Simulation summary

NbFeRuZn in I-4m2 was studied in DFT (r2SCAN), where its Zn 3d PDOS per atom integrated over occupied states equals 9.9 and its mean energy of the filled zinc 3d states measured from the Fermi level equals -7.13 eV.

Ta4Cu2N in No. 227 was studied in DFT (r2SCAN), where its imaginary part of the interband dielectric function at 0.5 eV equals 42, its imaginary part of the interband dielectric function at 0.75 eV equals 40, its imaginary part of the interband dielectric function at 1 eV equals 37, its imaginary part of the interband dielectric function at 1.25 eV equals 35, its imaginary part of the interband dielectric function at 1.5 eV equals 31 and its imaginary part of the interband dielectric function at 2 eV equals 27.

Sr2Cu(BO3)2 in No. 12 was studied in DFT (r2SCAN), where its elastic tensor component C44 equals 39.7 GPa, its elastic tensor component C55 equals 30.6 GPa, its elastic tensor component C66 equals 11.6 GPa, its elastic tensor component C15 equals 4.1 GPa, its elastic tensor component C25 equals 1.5 GPa and its elastic tensor component C35 equals 5.9 GPa.

Within r2SCAN+U shifted to the HSE06 gap, Pb2MnAlO2(BO3)2 in P21/c is found to have a n (E ∥ b, λ = 589 nm) of 1.96, an index of refraction at 589 nm along a principal axis tilted 60° from a of 2.05 and a 589 nm refractive index for polarization 25° off the c-axis of 2.12.

LaNi3Pt2 in Cmmm was studied in DFT (r2SCAN), where its theoretical VBM–CBM gap equals 0.00 eV.

Cs2NpI4Cl2 in No. 12 was studied in r2SCAN+U, where its cell volume per atom equals 43.5 Å^3/atom.

La2Mn3Cu9P7 in No. 174 was studied in DFT (r2SCAN), where its mean energy of the filled copper 3d states measured from the Fermi level equals -3.81 eV, its P 3p PDOS per atom integrated over occupied states equals 4.2 and its mean energy of the filled phosphorus 3p states measured from the Fermi level equals -4.47 eV.

CaAgAsO4 in No. 63 was studied in DFT (r2SCAN), where its r²SCAN bandgap excluding SOC equals 1.91 eV.